First-principles data

SevenNet-l3i5+D3(BJ) (machine-learned potential) predicts that a nanosheet of tungsten sulfide (WS2) (two layers, turned 180°, S over W) has an interlayer binding energy of the bilayer of 0.531 J m-2.
PET-OMAD-S+D3(BJ) (machine-learned potential) predicts that a nanosheet of tin sulfide (SnS2) (two layers, parallel, S over S) has an interlayer binding energy of the bilayer of 0.289 J m-2.
PET-MAD-S 1.6+D3(BJ) (machine-learned potential) gives a nanosheet of BiSbSe2Te (two layers, parallel, Se over Se) an interlayer binding energy of the bilayer of 0.175 J m-2.
r2SCAN predicts that a nanosheet of BiSbSe3 (two layers, parallel, Se over a deeper Se) (remark: doubtful: it includes the strain energy of another functional's geometry) has an interlayer binding energy of the bilayer of 0.021 J m-2.